DFT results

When the etch step (*O)3Si(CF3) + HF(g) → (*O)3SiF + CHF3(g) (HF replacing CF3) on α-cristobalite SiO2(101) with 4.9 single silanols per nm² (1.63 nm² cell) is calculated with transition-state theory on HSE06-D3(BJ)//r2SCAN+rVV10 with a ωB97M-V cluster correction (remark: r2SCAN+rVV10 missed its lab check on barriers), the log10 of the rate of crossing the barrier in s⁻¹ (from the gas at 1 Torr, per free site, 250 °C) is -15.3, the log10 of the rate of crossing the barrier in s⁻¹ (from the gas at 1 Torr, per free site, 600 °C) is -7.9, the log10 of the rate constant of crossing the barrier in s⁻¹ (from the adsorbed state, 25 °C) is -29.1, the log10 of the rate constant of crossing the barrier in s⁻¹ (from the adsorbed state, 250 °C) is -11.0 and the log10 of the rate constant of crossing the barrier in s⁻¹ (from the adsorbed state, 600 °C) is -1.3.
When the reaction Si-H* + GaMe3 → Si-GaMe2* + CH4 (ligand exchange on a hydrogen-ended surface) on Si(100)-(2×1), with one H on each dimer atom (1.18 nm² cell) is calculated with transition-state theory on ωB97M-V//r2SCAN+rVV10 with a CCSD(T) cluster correction (remark: not checked against measurements), the log10 of the rate of crossing the barrier in s⁻¹ (from the gas at 1 Torr, per free site, 100 °C) is -11.5, the log10 of the rate of crossing the barrier in s⁻¹ (from the gas at 1 Torr, per free site, 200 °C) is -9.0, the log10 of the rate of crossing the barrier in s⁻¹ (from the gas at 1 Torr, per free site, 300 °C) is -7.3, the log10 of the rate of crossing the barrier in s⁻¹ (from the gas at 1 Torr, per free site, 400 °C) is -6.1, the log10 of the rate constant of crossing the barrier in s⁻¹ (from the adsorbed state, 100 °C) is -5.2 and the log10 of the rate constant of crossing the barrier in s⁻¹ (from the adsorbed state, 200 °C) is -1.4.